Calculated properties

According to DFT-r2SCAN, Ir-193 Moessbauer spectrometry of tetragonal LaNiIrGa2 (I-4m2, tetragonal) has an electric quadrupole splitting at the iridium nucleus of -0.62 mm/s, an electric field gradient (EFG) V_zz at iridium nuclei of -4.04 ×10²¹ V/m² and an EFG asymmetry (Ir) of 0.00.

According to DFT-r2SCAN, Ir-193 Moessbauer spectrometry of rhombohedral Sc3IrZn8 (R3m, rhombohedral) has an electric quadrupole splitting at the iridium nucleus of 0.21 mm/s, an electric field gradient (EFG) V_zz at iridium nuclei of 1.33 ×10²¹ V/m² and an EFG asymmetry (Ir) of 0.00.